trigonal Al2CuRh3 [P3m1] by DFT-PBEsol → elastic constant C33 387.7 GPa, elastic constant C44 68.98 GPa, Poisson's ratio (Hill average) 0.299, longitudinal speed of sound in a polycrystal 5.981 km/s, transverse speed of sound in a polycrystal 3.203 km/s, elastic Debye temperature 448.4 K